Relaxed structures from a DFT study of interstitial B at the Si core of the Frank partial of vacancy type in SiC (P63mc)

They can include metastable forms and reference structures, such as a clean host or a free molecule. Learned potentials proposed many of the starting structures, and made any amorphous part.

The defect in the dipole's cell (BC360Si360, charge -2, net moment 1 μB), relaxed in r2SCAN:
721
Lattice="15.9459 -19.0004 0.0069 16.0182 19.0004 0.1043 0 0 12.3107" pbc="T T T"
C 14.191 -6.488 0.041
Si 24.796 -8.027 0.071
C 19.477 -6.551 0.056
C 24.793 -6.15 0.076
Si 15.975 -5.932 0.053
C 16.019 -4.063 0.078
C 10.705 -3.709 0.056
Si 17.781 -3.443 0.074
Si 12.543 -3.336 0.084
C 17.849 -1.573 0.09
Si 16.116 -0.935 0.115
C 16.103 0.929 0.142
Si 24.419 1.271 0.105
Si 19.493 1.539 0.08
C 8.987 2.866 0.113
C 14.29 3.411 0.139
C 19.485 3.413 0.101
Si 10.73 3.747 0.14
Si 21.254 3.967 0.089
Si 16.033 4.054 0.122
C 10.689 5.608 0.107
Si 7.117 5.747 0.063
C 21.281 5.834 0.094
C 16.013 5.928 0.105
Si 12.458 6.378 0.106
Si 17.778 6.562 0.099
C 7.129 7.658 0.063
C 12.468 8.258 0.091
C 17.771 8.457 0.086
Si 10.659 8.689 0.084
Si 15.995 9.076 0.086
C 10.661 10.573 0.07
C 12.685 -1.511 0.157
Si 10.975 -0.869 0.212
Si 14.376 1.551 0.173
C 11.036 0.919 0.271
Si 9.215 1.022 0.383
Si 6.345 0.232 1.222
C 7.997 -3.323 1.405
Si 4.454 -2.305 1.43
C 4.493 -0.36 1.362
Si 22.166 1.464 1.401
C 16.792 -16.752 1.491
C 18.624 -14.198 1.527
C 13.244 -14.033 1.522
Si 15.038 -13.488 1.527
Si 20.407 -13.518 1.55
C 15.047 -11.567 1.548
C 9.734 -11.102 1.53
Si 13.289 -10.823 1.543
C 7.945 -8.395 1.509
Si 11.513 -8.149 1.541
C 6.164 -5.682 1.483
Si 7.967 -5.228 1.465
C 2.63 -2.905 1.46
Si 0.792 0.325 1.455
C 6.352 2.288 1.481
Si 2.666 2.877 1.481
C 20.404 -11.585 1.574
Si 18.609 -10.997 1.563
C 18.598 -9.095 1.577
C 13.267 -8.928 1.555
C 23.924 -8.739 1.605
Si 16.827 -8.459 1.572
Si 22.118 -8.3 1.593
C 16.837 -6.571 1.59
C 22.114 -6.43 1.602
C 11.517 -6.266 1.554
Si 18.601 -5.945 1.595
Si 13.335 -5.832 1.582
Si 23.855 -5.684 1.614
C 18.628 -4.078 1.61
C 13.392 -3.983 1.619
C 23.82 -3.852 1.626
Si 15.174 -3.419 1.622
Si 20.374 -3.434 1.588
Si 9.813 -3.013 1.598
Si 25.489 -2.954 1.611
C 29.111 -2.93 1.604
C 20.448 -1.595 1.565
Si 24.247 -1.066 1.576
Si 18.705 -0.941 1.619
C 30.904 -0.305 1.587
C 25.321 0.46 1.597
Si 27.215 0.534 1.601
C 27.385 2.527 1.615
Si 29.199 3.029 1.611
Si 8.034 3.308 1.627
C 22.112 3.315 1.616
Si 23.897 3.773 1.618
Si 18.656 4.038 1.649
C 8.031 5.221 1.614
C 23.941 5.63 1.628
C 13.372 5.844 1.648
C 18.649 5.917 1.64
Si 25.761 5.995 1.626
Si 9.776 6.101 1.638
Si 15.128 6.535 1.641
Si 20.432 6.474 1.64
C 9.797 7.987 1.624
Si 7.982 8.38 1.605
C 15.124 8.422 1.627
C 20.424 8.368 1.626
Si 23.996 8.711 1.622
Si 13.33 8.946 1.627
Si 18.663 9.065 1.623
C 13.319 10.846 1.613
C 18.645 10.967 1.609
Si 11.511 11.311 1.608
Si 22.203 11.407 1.607
Si 16.862 11.631 1.609
C 11.495 13.226 1.603
C 16.843 13.552 1.598
Si 13.22 14.098 1.602
Si 18.64 14.173 1.587
Si 14.975 16.76 1.587
C 15.267 -1.555 1.658
Si 13.542 -0.915 1.693
C 13.558 0.927 1.724
C 18.686 0.92 1.651
Si 16.955 1.556 1.671
C 11.677 3.323 1.69
C 16.9 3.434 1.661
Si 13.408 3.991 1.674
C 9.948 -1.18 1.78
Si 11.82 1.508 1.784
C 8.761 -0.072 2.03
C 7.284 -0.565 2.598
Si 7.179 -2.513 2.899
Si 3.571 0.301 2.934
C 21.277 0.837 2.911
C 14.058 -16.687 3.041
Si 15.886 -16.1 3.037
Si 8.847 -7.855 3.047
C 8.831 -5.955 3.022
Si 5.314 -4.95 3.015
C 5.346 -3.007 2.977
C 1.724 -0.325 2.98
C 3.591 2.236 3.011
Si 5.407 2.903 3.03
C 15.923 -14.169 3.061
Si 17.72 -13.558 3.07
Si 12.394 -13.296 3.065
C 17.721 -11.635 3.096
C 12.39 -11.379 3.08
Si 15.946 -10.969 3.09
Si 21.265 -10.882 3.121
Si 10.641 -10.572 3.07
C 15.936 -9.072 3.106
C 21.253 -8.991 3.127
C 10.602 -8.678 3.075
Si 14.178 -8.365 3.099
Si 19.473 -8.433 3.12
Si 24.797 -8.026 3.145
C 14.193 -6.487 3.119
C 19.478 -6.542 3.134
C 24.796 -6.152 3.146
Si 15.977 -5.931 3.131
Si 21.233 -5.857 3.14
Si 10.657 -5.574 3.092
Si 26.522 -5.248 3.148
C 21.239 -3.981 3.147
C 10.705 -3.709 3.133
C 26.488 -3.318 3.148
Si 28.169 -2.315 3.144
Si 21.237 -0.967 3.093
C 28.093 -0.262 3.143
Si 29.979 0.357 3.133
Si 24.589 1.244 3.14
C 5.386 4.874 3.081
Si 7.117 5.747 3.141
C 7.128 7.659 3.141
C 10.661 10.573 3.148
C 21.306 10.835 3.148
Si 14.177 11.557 3.15
Si 19.541 11.58 3.145
C 14.149 13.497 3.141
C 19.53 13.501 3.129
Si 15.932 14.191 3.136
C 15.907 16.117 3.124
Si 17.733 16.752 3.104
C 16.024 -4.061 3.156
Si 17.786 -3.44 3.154
Si 12.543 -3.337 3.162
Si 22.965 -3.275 3.162
C 17.865 -1.569 3.172
C 12.685 -1.512 3.234
C 23.154 -1.274 3.153
Si 16.125 -0.937 3.194
C 16.119 0.927 3.214
Si 14.385 1.55 3.248
Si 19.597 1.53 3.174
C 8.987 2.866 3.19
C 24.722 3.08 3.162
Si 26.568 3.33 3.158
C 14.294 3.41 3.215
C 19.515 3.397 3.187
Si 10.73 3.748 3.217
Si 21.295 3.896 3.194
Si 16.037 4.053 3.197
C 26.615 5.252 3.165
C 10.688 5.608 3.184
C 21.299 5.79 3.18
C 16.013 5.927 3.181
Si 23.087 6.306 3.166
Si 12.457 6.379 3.183
Si 17.779 6.56 3.174
C 23.08 8.188 3.161
C 12.467 8.258 3.168
C 17.771 8.454 3.162
Si 10.659 8.69 3.161
Si 21.327 8.941 3.159
Si 15.995 9.076 3.163
C 15.976 10.979 3.151
Si 10.975 -0.869 3.289
C 11.035 0.919 3.348
B 22.75 0.551 3.475
Si 9.215 1.022 3.46
Si 6.344 0.232 4.299
C 4.492 -0.36 4.44
Si 7.967 -5.228 4.543
C 7.997 -3.323 4.483
C 2.63 -2.905 4.538
Si 4.454 -2.305 4.508
Si 0.793 0.326 4.534
C 16.792 -16.751 4.57
C 18.624 -14.198 4.605
C 13.249 -14.028 4.6
Si 15.042 -13.485 4.604
Si 20.408 -13.517 4.628
C 15.049 -11.564 4.625
C 9.737 -11.097 4.608
Si 18.609 -10.996 4.64
Si 13.293 -10.818 4.62
C 13.268 -8.925 4.632
Si 16.829 -8.456 4.65
C 7.946 -8.394 4.586
Si 11.514 -8.148 4.619
C 11.517 -6.265 4.631
C 6.164 -5.681 4.56
C 6.351 2.288 4.559
Si 2.667 2.877 4.56
C 20.404 -11.584 4.652
C 18.598 -9.094 4.654
C 23.924 -8.738 4.68
Si 22.118 -8.298 4.669
C 16.841 -6.566 4.668
C 22.115 -6.427 4.676
Si 18.606 -5.936 4.676
Si 13.335 -5.832 4.66
Si 23.859 -5.687 4.679
C 18.638 -4.064 4.692
C 13.392 -3.983 4.696
C 23.829 -3.856 4.683
Si 15.175 -3.419 4.7
Si 20.383 -3.4 4.695
Si 9.813 -3.013 4.676
Si 25.492 -2.951 4.687
C 29.112 -2.93 4.683
C 15.269 -1.555 4.733
C 20.482 -1.534 4.695
Si 24.252 -1.052 4.736
Si 18.718 -0.933 4.714
C 30.907 -0.304 4.668
C 25.343 0.473 4.707
Si 27.231 0.54 4.693
C 18.715 0.924 4.72
Si 16.969 1.558 4.738
C 27.396 2.537 4.696
Si 29.207 3.034 4.69
Si 8.033 3.308 4.705
C 16.902 3.434 4.734
Si 23.925 3.786 4.718
Si 13.408 3.991 4.749
Si 18.657 4.038 4.722
C 8.03 5.222 4.691
C 23.949 5.637 4.703
C 13.371 5.843 4.724
C 18.649 5.917 4.711
Si 25.77 6.003 4.707
Si 9.776 6.101 4.715
Si 15.128 6.535 4.717
Si 20.432 6.477 4.705
C 9.797 7.987 4.702
Si 7.982 8.381 4.682
C 15.123 8.422 4.704
C 20.424 8.369 4.696
Si 23.997 8.713 4.699
Si 13.33 8.946 4.704
Si 18.662 9.065 4.697
C 13.319 10.846 4.691
C 18.645 10.967 4.686
Si 11.511 11.311 4.686
Si 22.203 11.407 4.684
Si 16.861 11.631 4.687
C 11.495 13.226 4.681
C 16.843 13.552 4.676
Si 13.22 14.098 4.68
Si 18.64 14.173 4.665
Si 14.976 16.761 4.665
Si 13.543 -0.915 4.768
C 13.558 0.926 4.795
C 11.677 3.323 4.765
C 22.149 3.268 4.762
C 9.948 -1.181 4.857
Si 11.82 1.507 4.859
C 8.761 -0.072 5.107
Si 22.445 1.456 5.198
C 7.284 -0.565 5.675
Si 7.179 -2.513 5.976
Si 3.571 0.301 6.012
C 14.056 -16.687 6.122
Si 15.885 -16.1 6.116
C 15.922 -14.169 6.14
Si 17.719 -13.558 6.148
Si 12.404 -13.285 6.143
Si 10.643 -10.57 6.149
Si 8.847 -7.855 6.124
C 8.831 -5.954 6.1
Si 5.313 -4.95 6.092
C 5.346 -3.007 6.055
C 1.724 -0.325 6.059
C 3.591 2.236 6.089
Si 5.407 2.904 6.107
C 17.721 -11.635 6.173
C 12.397 -11.371 6.157
Si 15.946 -10.968 6.169
Si 21.265 -10.882 6.198
C 15.936 -9.071 6.184
C 21.253 -8.992 6.203
C 10.602 -8.677 6.153
Si 14.178 -8.365 6.178
Si 19.473 -8.433 6.198
Si 24.797 -8.027 6.22
C 14.193 -6.487 6.197
C 19.478 -6.545 6.212
C 24.795 -6.152 6.217
Si 15.977 -5.93 6.21
Si 21.233 -5.859 6.218
Si 10.657 -5.574 6.17
Si 26.52 -5.247 6.226
C 16.023 -4.06 6.234
C 21.246 -3.993 6.227
C 10.705 -3.709 6.211
Si 17.786 -3.439 6.235
Si 12.543 -3.336 6.239
Si 22.986 -3.298 6.238
C 26.485 -3.319 6.227
Si 28.165 -2.317 6.223
C 17.861 -1.568 6.249
C 23.151 -1.409 6.24
C 28.089 -0.262 6.226
Si 29.977 0.357 6.214
Si 24.555 1.309 6.243
Si 26.591 3.352 6.245
C 5.386 4.874 6.159
C 26.633 5.274 6.242
Si 7.117 5.747 6.218
C 21.288 5.827 6.247
Si 23.087 6.314 6.243
Si 17.778 6.562 6.248
C 7.128 7.659 6.218
C 23.081 8.194 6.237
C 12.467 8.258 6.245
C 17.771 8.456 6.237
Si 10.659 8.689 6.239
Si 21.326 8.942 6.233
Si 15.995 9.076 6.239
C 10.661 10.573 6.225
C 21.305 10.836 6.224
C 15.976 10.979 6.228
Si 14.176 11.558 6.228
Si 19.541 11.581 6.222
C 14.149 13.497 6.219
C 19.53 13.501 6.206
Si 15.932 14.191 6.213
C 15.906 16.117 6.203
Si 17.733 16.752 6.182
C 12.685 -1.511 6.31
Si 16.124 -0.935 6.269
Si 21.343 -0.914 6.26
C 16.115 0.929 6.279
Si 19.524 1.544 6.284
Si 14.382 1.55 6.317
C 8.987 2.866 6.267
C 24.774 3.139 6.261
C 14.292 3.411 6.289
C 19.499 3.413 6.265
Si 10.73 3.747 6.294
Si 21.27 3.957 6.271
Si 16.034 4.053 6.271
C 10.688 5.608 6.261
C 16.012 5.928 6.256
Si 12.457 6.378 6.26
Si 10.975 -0.869 6.366
C 11.035 0.919 6.423
C 21.215 0.888 6.392
Si 9.215 1.022 6.537
Si 6.344 0.232 7.377
C 4.493 -0.36 7.518
C 16.791 -16.752 7.648
C 6.164 -5.681 7.638
Si 7.967 -5.228 7.62
C 7.997 -3.323 7.561
C 2.63 -2.905 7.616
Si 4.454 -2.306 7.585
Si 0.791 0.325 7.613
C 6.352 2.288 7.636
Si 2.666 2.877 7.638
C 18.624 -14.198 7.683
C 13.246 -14.031 7.679
Si 15.039 -13.487 7.684
Si 20.407 -13.518 7.705
C 15.048 -11.566 7.704
C 20.404 -11.585 7.729
C 9.736 -11.097 7.686
Si 18.609 -10.997 7.718
Si 13.292 -10.819 7.701
C 18.598 -9.095 7.731
C 13.267 -8.926 7.712
Si 16.828 -8.457 7.728
C 7.945 -8.393 7.664
Si 22.119 -8.302 7.746
Si 11.513 -8.148 7.698
C 16.839 -6.569 7.746
C 11.517 -6.265 7.709
Si 13.335 -5.832 7.737
C 30.902 -0.305 7.747
Si 18.639 14.173 7.742
Si 14.973 16.76 7.744
C 23.926 -8.741 7.757
C 22.116 -6.435 7.753
Si 18.605 -5.939 7.753
Si 23.863 -5.7 7.762
C 18.635 -4.07 7.769
C 13.392 -3.983 7.773
C 23.837 -3.884 7.768
Si 15.174 -3.418 7.777
Si 20.385 -3.411 7.773
Si 9.813 -3.012 7.753
Si 25.483 -2.949 7.77
C 29.109 -2.93 7.761
C 15.267 -1.554 7.808
C 20.467 -1.563 7.78
Si 24.211 -1.064 7.782
Si 13.541 -0.914 7.844
Si 18.715 -0.937 7.791
C 25.278 0.474 7.778
Si 27.192 0.537 7.767
C 18.648 0.923 7.805
Si 16.931 1.559 7.821
C 27.388 2.528 7.777
Si 29.2 3.028 7.772
Si 8.034 3.308 7.782
C 11.676 3.324 7.842
C 22.107 3.342 7.81
C 16.889 3.437 7.811
Si 23.9 3.79 7.793
Si 13.407 3.991 7.826
Si 18.642 4.048 7.801
C 8.031 5.221 7.769
C 23.942 5.645 7.781
C 13.372 5.843 7.801
C 18.643 5.926 7.789
Si 25.765 6.001 7.783
Si 9.777 6.1 7.793
Si 15.128 6.536 7.794
Si 20.423 6.493 7.783
C 9.798 7.986 7.78
Si 7.983 8.379 7.759
C 15.124 8.423 7.781
C 20.421 8.38 7.774
Si 23.997 8.715 7.777
Si 13.33 8.946 7.781
Si 18.66 9.07 7.774
C 13.319 10.845 7.768
C 18.643 10.97 7.764
Si 11.51 11.31 7.764
Si 22.202 11.408 7.762
Si 16.86 11.632 7.765
C 11.493 13.225 7.758
C 16.842 13.553 7.753
Si 13.218 14.098 7.758
C 9.948 -1.18 7.935
C 13.556 0.928 7.869
Si 11.819 1.508 7.934
Si 22.163 1.474 7.928
C 8.762 -0.072 8.185
C 7.285 -0.565 8.753
C 5.347 -3.008 9.133
Si 7.179 -2.513 9.054
C 1.723 -0.325 9.137
Si 3.571 0.301 9.09
C 14.053 -16.69 9.2
Si 15.883 -16.102 9.194
C 15.921 -14.172 9.218
Si 17.718 -13.56 9.226
Si 12.389 -13.3 9.22
C 12.389 -11.381 9.234
Si 15.945 -10.97 9.247
Si 10.64 -10.572 9.227
C 10.601 -8.678 9.231
Si 8.846 -7.855 9.203
C 8.831 -5.954 9.178
Si 10.657 -5.574 9.248
Si 5.313 -4.95 9.17
C 3.591 2.236 9.167
Si 5.407 2.903 9.185
C 5.386 4.873 9.237
C 17.72 -11.636 9.251
Si 21.265 -10.884 9.276
C 15.936 -9.073 9.261
C 21.253 -8.995 9.28
Si 14.177 -8.365 9.256
Si 19.473 -8.436 9.275
Si 24.799 -8.033 9.3
C 14.192 -6.487 9.275
C 19.478 -6.55 9.289
C 24.799 -6.164 9.3
Si 15.976 -5.931 9.287
Si 21.234 -5.868 9.294
Si 26.518 -5.249 9.304
C 16.02 -4.061 9.312
C 21.246 -4.009 9.303
C 10.705 -3.709 9.289
Si 17.783 -3.441 9.31
Si 12.542 -3.336 9.316
Si 22.981 -3.305 9.307
C 26.485 -3.324 9.305
Si 28.157 -2.319 9.3
C 17.852 -1.571 9.325
C 23.131 -1.417 9.311
Si 16.117 -0.934 9.347
Si 21.326 -0.908 9.318
C 28.065 -0.267 9.301
Si 29.964 0.356 9.291
Si 24.387 1.271 9.301
Si 19.481 1.544 9.348
C 8.987 2.866 9.345
C 24.71 3.097 9.325
Si 26.546 3.315 9.317
C 19.482 3.419 9.339
Si 21.251 3.976 9.336
C 26.61 5.248 9.32
C 10.689 5.607 9.339
Si 7.118 5.747 9.296
C 21.278 5.844 9.324
C 16.01 5.93 9.335
Si 23.082 6.318 9.321
Si 12.459 6.377 9.338
Si 17.775 6.566 9.328
C 7.129 7.658 9.296
C 23.079 8.197 9.316
C 12.469 8.256 9.323
C 17.77 8.459 9.316
Si 10.661 8.687 9.317
Si 21.325 8.945 9.313
Si 15.994 9.077 9.318
C 10.664 10.569 9.303
C 21.304 10.838 9.303
C 15.975 10.98 9.306
Si 14.176 11.558 9.305
Si 19.54 11.582 9.3
C 14.147 13.497 9.297
C 19.529 13.502 9.284
Si 15.931 14.191 9.291
C 15.905 16.117 9.28
Si 17.732 16.751 9.26
C 12.685 -1.51 9.388
Si 10.975 -0.869 9.444
C 16.092 0.929 9.363
C 21.167 0.905 9.358
Si 14.369 1.551 9.399
C 14.286 3.412 9.368
Si 10.73 3.747 9.372
Si 16.028 4.056 9.351
C 11.037 0.92 9.501
Si 9.216 1.022 9.615
Si 6.345 0.232 10.455
C 7.997 -3.323 10.638
C 4.493 -0.36 10.595
C 16.791 -16.753 10.725
C 7.945 -8.393 10.742
C 6.164 -5.682 10.716
Si 7.967 -5.228 10.699
C 2.63 -2.905 10.693
Si 4.455 -2.306 10.663
Si 0.789 0.325 10.689
C 6.352 2.288 10.714
Si 2.666 2.877 10.715
C 18.623 -14.199 10.761
C 13.24 -14.036 10.755
Si 15.035 -13.49 10.76
Si 20.407 -13.518 10.783
C 15.046 -11.568 10.781
C 20.404 -11.586 10.807
C 9.734 -11.101 10.762
Si 18.609 -10.998 10.795
Si 13.288 -10.824 10.776
C 18.598 -9.097 10.809
C 13.266 -8.929 10.788
C 23.927 -8.742 10.838
Si 16.828 -8.459 10.805
Si 22.119 -8.306 10.824
Si 11.513 -8.149 10.775
C 16.839 -6.57 10.823
C 22.117 -6.442 10.831
C 11.516 -6.266 10.787
Si 18.604 -5.942 10.829
Si 13.334 -5.832 10.815
Si 23.862 -5.702 10.838
C 18.633 -4.073 10.845
C 23.835 -3.888 10.844
Si 20.383 -3.416 10.838
Si 9.813 -3.012 10.831
Si 25.479 -2.948 10.842
C 29.108 -2.93 10.837
C 20.46 -1.567 10.841
Si 24.2 -1.065 10.843
C 30.9 -0.306 10.821
Si 27.167 0.531 10.844
Si 22.158 1.48 10.813
C 27.375 2.519 10.849
Si 29.19 3.023 10.846
C 8.031 5.221 10.847
Si 7.984 8.378 10.838
C 13.319 10.845 10.846
C 18.643 10.97 10.842
Si 11.51 11.309 10.841
Si 22.202 11.407 10.841
Si 16.86 11.632 10.842
C 11.493 13.223 10.837
C 16.842 13.553 10.831
Si 13.217 14.098 10.835
Si 18.639 14.173 10.82
Si 14.972 16.759 10.82
C 13.39 -3.983 10.851
Si 15.173 -3.418 10.855
C 15.264 -1.555 10.888
Si 13.54 -0.914 10.924
Si 18.707 -0.94 10.862
C 25.245 0.476 10.852
C 18.625 0.919 10.875
Si 16.918 1.559 10.899
Si 8.034 3.308 10.86
C 11.676 3.324 10.922
C 16.885 3.438 10.89
C 22.09 3.352 10.863
Si 23.881 3.779 10.858
Si 13.407 3.991 10.907
Si 18.638 4.05 10.877
C 23.937 5.638 10.859
C 13.372 5.843 10.881
C 18.641 5.927 10.869
Si 25.758 5.994 10.86
Si 9.777 6.1 10.871
Si 15.129 6.536 10.874
Si 20.422 6.495 10.864
C 9.799 7.985 10.857
C 15.125 8.423 10.86
C 20.42 8.381 10.855
Si 23.996 8.713 10.855
Si 13.331 8.945 10.86
Si 18.659 9.07 10.854
C 9.949 -1.18 11.013
C 13.555 0.928 10.955
Si 11.818 1.508 11.016
C 8.762 -0.072 11.263
C 7.285 -0.565 11.83
Si 7.179 -2.513 12.132
Si 5.313 -4.951 12.248
C 5.347 -3.008 12.21
C 1.723 -0.326 12.213
Si 3.57 0.301 12.166
C 3.591 2.236 12.244
C 14.052 -16.69 12.275
Si 15.882 -16.102 12.27
C 15.92 -14.171 12.294
Si 17.718 -13.559 12.303
Si 12.389 -13.3 12.297
C 17.72 -11.636 12.329
C 12.389 -11.382 12.312
Si 15.944 -10.971 12.323
Si 10.639 -10.574 12.303
C 15.935 -9.074 12.338
C 10.601 -8.68 12.309
Si 14.177 -8.367 12.332
Si 8.846 -7.856 12.28
C 8.831 -5.955 12.256
Si 10.657 -5.574 12.325
C 21.182 0.899 12.29
Si 5.407 2.903 12.263
C 5.386 4.873 12.314
Si 17.732 16.751 12.337
Si 21.265 -10.884 12.354
C 21.253 -8.994 12.36
Si 19.472 -8.437 12.352
Si 21.234 -5.872 12.367
Si 26.519 -5.248 12.381
C 21.247 -4.014 12.372
Si 22.978 -3.303 12.375
C 26.483 -3.323 12.381
Si 28.16 -2.318 12.377
C 23.135 -1.417 12.38
Si 21.329 -0.912 12.353
C 28.078 -0.267 12.374
Si 29.969 0.355 12.365
C 24.717 3.099 12.39
Si 26.55 3.318 12.386
C 26.612 5.249 12.397
Si 23.083 6.311 12.398
C 23.08 8.192 12.394
Si 21.325 8.94 12.394
C 21.304 10.835 12.382
C 15.976 10.979 12.384
Si 14.176 11.557 12.383
Si 19.541 11.58 12.379
C 14.148 13.497 12.374
C 19.53 13.501 12.362
Si 15.932 14.191 12.369
C 15.906 16.117 12.357
